DFT results

Within ωB97X-D3(BJ), the transition state of the gas-phase protolysis MoHCp(CO)3 + N2H4 → Mo(NH2NH)Cp(CO)3 + H2 (on the singlet potential energy surface) is found to have a Mo-H distance (breaking bond) of 1.88 Å, an order of the breaking molybdenum-hydrogen bond from Mayer analysis of 0.44, a H-N distance (breaking bond) of 1.53 Å, an order of the breaking hydrogen-nitrogen bond from Mayer analysis of 0.24, a length of the forming Mo–N bond of 2.06 Å and a Mayer bond order of the incipient Mo···N bond of 0.69. the ligand redistribution MoH3Cl(g) + AlH3(g) → MoH4(g) + AlH2Cl(g) was studied in ωB97X-D3(BJ), where its Mo-H bond length in the first product (bond formed by the reaction) equals 1.69 Å, its Mayer bond order of the new Mo-H bond in the first product equals 0.98, its partial atomic charge (Hirshfeld) on Mo in product 1 equals 0.55 e, its r(Al–Cl) for the bond formed in the second product equals 2.10 Å, its Mayer bond order of the new Al-Cl bond in the second product equals 1.18 and its Hirshfeld charge at the Al center of the second product equals 0.52 e.